Simulation summary

decomposition of adsorbed Co(CH3)Cl to adsorbed CoCl and adsorbed CH3 on Al/Co-terminated CoAl(110) by harmonic transition-state theory on RPBE//rev-vdW-DF2 => log10 of the forward rate constant in s⁻¹ (200 °C) 13.0, log10 of the forward rate constant in s⁻¹ (300 °C) 13.1, log10 of the forward rate constant in s⁻¹ (400 °C) 13.1
reaction AlCpCl* → AlCl* + (Cp)* on Al/Ir-terminated IrAl(110) by harmonic transition-state theory on r2SCAN+rVV10//rev-vdW-DF2 (remark: the same calculation in rev-vdW-DF2 missed its lab check on barriers) => log10 of the forward rate constant in s⁻¹ (200 °C) 7.5, log10 of the forward rate constant in s⁻¹ (300 °C) 8.6, log10 of the forward rate constant in s⁻¹ (400 °C) 9.3, log10 of the backward rate constant in s⁻¹ (300 °C, per site at unit coverages) 10.7
the reaction Ir(EtCp)(chd)* + O* → Ir(chd)* + cyclo[C(CH2CH3)(O)CHCHCHCH]* on Ir(111), chd: 1,3-cyclohexadiene by harmonic transition-state theory on optB88-vdW//rev-vdW-DF2 (remark: the same calculation in rev-vdW-DF2 missed its lab check on barriers; the path may rise further; only an estimate, as no saddle converged) => log10 of the forward rate constant in s⁻¹ (200 °C, per site at unit coverages) 2.1, log10 of the forward rate constant in s⁻¹ (300 °C, per site at unit coverages) 4.1, log10 of the forward rate constant in s⁻¹ (400 °C, per site at unit coverages) 5.4, log10 of the backward rate constant in s⁻¹ (300 °C, per site at unit coverages) -16.1
Si(CH3)3(OC(CH3)(CHC(CH3)(O)))* → acac* + Si(CH3)3* on Ru(0001), acac: acetylacetonate by harmonic transition-state theory on RPBE//rev-vdW-DF2 (remark: the reactant is unbound in this method, so this means little) => log10 of the forward rate constant in s⁻¹ (200 °C) -1.8, log10 of the forward rate constant in s⁻¹ (300 °C) 0.5, log10 of the forward rate constant in s⁻¹ (400 °C) 2.2